Formula & Symmetry & Case & Functional & Remark & Workfunction [eV] & measured \\
\hline
CNTi$_{4}$ (100) & C2/m, monoclinic & 13.4 Å film & DFT (PBE) & - & 3.79 & - \\
CSTiZr (11$\bar{2}$0) & R3m, rhombohedral & 8.4 Å film & vdW-DF-cx & - & 3.21 & - \\
Si$_{6}$Ta$_{2}$W (001) & C222, orthorhombic & 6.5 Å film & DFT (PBE) & - & 3.93 & - \\
Co$_{6}$Pd (100) & C2/m, monoclinic & 3.9 Å film & DFT (PBEsol) & - & 4.56 & - \\
trigonal BaSi2 & P-3m1 & (11-20) surface, 10.2 Å film & r2SCAN meta-GGA & - & 2.97 & - \\
sudovikovite (PtSe$_{2}$) & - & 2D sheet, 4 layers & rev-vdW-DF2 & - & 5.01 & - \\
V2RuCoGe2 & Pmn21 & (100) surface, 9.4 Å film & DFT-LDA & - & 4.72 & - \\
NiSi (100) & Pmmn, orthorhombic & 4.4 Å film & DFT (PBEsol) & - & 4.70 & NiSi (Pnma): work function = 4.84 eV \\
HfSeSi (100) & P4/nmm, tetragonal & 8.9 Å film & DFT (PBE) & - & 4.58 & - \\
MnP-type PtSi (100) & - & 11.3 Å film & DFT (PBEsol) & - & 5.04 & PtSi (Pnma): work function = 4.97 eV \\
NiGe & - & (100) film, about 8 Å thick & r2SCAN meta-GGA & - & 4.79 & - \\
ThPb & R-3m & (11-20) surface, 3.5 Å film & DFT (PBEsol) & - & 3.39 & - \\
CoNiSi$_{2}$ (100) & P2$_{1}$, monoclinic & 4.4 Å film & DFT (PBE) & - & 4.72 & - \\
GaInSe$_{2}$ & - & Pb-for-In substitution (PbIn) in a sheet, 1 in 9 & DFT (PBEsol) & doubtful & 4.76 & - \\
Bi$_{2}$Ca (001) & Cmcm, orthorhombic & 9.1 Å film & DFT (PBEsol) & - & 3.60 & - \\
HoBi & Fm-3m & (001) surface, 6.3 Å film & r2SCAN meta-GGA & - & 4.74 & - \\